First-principles data

| Compound | Symmetry | System | Functional | Outward shift δz of outer Ti atoms with respect to mid-slab [Å] | Outward shift δz of outer Sc atoms with respect to mid-slab [Å] |
|---|---|---|---|---|---|
| TiSc4N5(110) slab | I4/mmm | top layer TiSc4N5, then TiSc4N5 | r2SCAN | -0.28 | -0.03 |